First-principles data

optPBE-vdW gives Si incorporated on the Cu sublattice in T′-La<sub>2</sub>CuO<sub>4</sub> (1 in 5) (remark: doubtful: it includes the strain energy of another functional's geometry) a substitution energy of -4.32 eV.

PET-OMat-S (machine-learned potential) predicts that Y incorporated on the Ba sublattice in BaPdTe (#194) (1 in 8) has a substitution energy of 1.06 eV.

rVV10 predicts that Se incorporated on the O sublattice (site 2 of 4) in BiIO<sub>4</sub> (#29) (1 in 16) has a substitution energy of 2.93 eV.

HSE06 gives P substituting for As in rock-salt InAs (Fm-3m) (1 in 16) a substitution energy of 0.16 eV.

HSE06 gives Si incorporated on the P sublattice in HfP<sub>2</sub>S<sub>6</sub> (#43) (1 in 8) (remark: doubtful: it includes the strain energy of another functional's geometry) a substitution energy of 0.70 eV.

r2SCAN+D4 gives Sb incorporated on the Zn sublattice (site 5 of 5) in Mg<sub>3</sub>Zn<sub>5</sub>S<sub>5</sub>Te<sub>3</sub> (#156) (1 in 15) a substitution energy of 2.73 eV.

PET-MAD-S 1.6 (machine-learned potential) predicts that Ag incorporated on the Zn sublattice in HgZnSe<sub>2</sub> (#115) (1 in 8) has a substitution energy of 1.76 eV.

r2SCAN+SOC gives Si incorporated on the Al sublattice (6-fold site) in Cu<sub>2</sub>Al<sub>3</sub> (#164) (1 in 18) a substitution energy of 1.06 eV.

PBEsol gives W incorporated on the Al sublattice (4-fold site) in rhombohedral Al<sub>4</sub>C<sub>3</sub> (#166) (1 in 28) a substitution energy of 3.63 eV.

PBEsol gives Sc incorporated on the Pt sublattice in MgAgAs-type TiPtGe (1 in 8) a substitution energy of 5.30 eV.

HSE06 gives P incorporated on the Sb sublattice in chalcopyrite ZnSiSb<sub>2</sub> (1 in 32) a substitution energy of -0.33 eV.

PBEsol gives Au incorporated on the Al sublattice in AlSb (#216) (1 in 27) a substitution energy of 1.21 eV.

vdW-DF-C09 gives Mn incorporated on the Cu sublattice in Ca<sub>2</sub>YCu<sub>2</sub> (#127) (1 in 12) (remark: doubtful: it includes the strain energy of another functional's geometry) a substitution energy of 1.65 eV.

LDA gives Pt incorporated on the Rh sublattice in MnRhCoGe (#216) (1 in 8) (remark: doubtful: it includes the strain energy of another functional's geometry) a substitution energy of 0.54 eV.

HSE06 predicts that Ga incorporated on the Al sublattice (site 2 of 2) in Fe<sub>4</sub>Al<sub>3</sub>Ge (#123) (1 in 12) (remark: doubtful: the cell isn't fully relaxed) has a substitution energy of -0.38 eV.

r2SCAN predicts that Pb incorporated on the Sn sublattice in Pt<sub>9</sub>ZnSn<sub>2</sub> (#123) (1 in 8) has a substitution energy of 1.10 eV.